Calculations on a (100) slab of CaRh2Si2 in No. 139 (4.0 Å film) with DFT-r2SCAN yield a mean distance to the nearest neighbour of 2.451 Å, a distance between the film's outermost nuclei of 2.038 Å and a shortest distance between two atoms of 2.313 Å.